Simulation summary

compound	case	functional	remark	result
[VO(OH)2(H2O)2] (solvent: water)	trigonal bipyramidal, doublet	B3LYP-D4/C-PCM with 12 explicit outer waters	-	average vanadium–oxo bond length 1.609 Å; mean V–OH bond distance 1.916 Å; average V–OH₂ bond length 2.052 Å; average hydrogen-bond number ⟨N_HB⟩ (donor: solute, acceptor: outer waters) 5.7; average number of H-bonds accepted from outer-shell waters 4.3
VO3(OH)²⁻ (aq)	tetrahedral, S = 0	B3LYP-D4/C-PCM with 12 explicit outer waters	-	average vanadium–oxo bond length 1.682 Å; mean V–OH bond distance 1.833 Å; average hydrogen-bond number ⟨N_HB⟩ (donor: solute, acceptor: outer waters) 1; average number of H-bonds accepted from outer-shell waters 8.7
aqueous species VO2(H2O)4⁺	six-coordinate octahedral, total spin 0	B3LYP-D4/C-PCM with 12 explicit outer waters	-	average vanadium–oxo bond length 1.616 Å; average V–OH₂ bond length 2.138 Å; average hydrogen-bond number ⟨N_HB⟩ (donor: solute, acceptor: outer waters) 8; average number of H-bonds accepted from outer-shell waters 3.7
dication [VO(H2O)5]²⁺ in water	S = 1/2 state in an octahedral environment	B3LYP-D4/C-PCM with 12 explicit outer waters	a structure keeps a stray imaginary mode	average vanadium–oxo bond length 1.585 Å; average V–OH₂ bond length 2.094 Å; average hydrogen-bond number ⟨N_HB⟩ (donor: solute, acceptor: outer waters) 9.7; average number of H-bonds accepted from outer-shell waters 1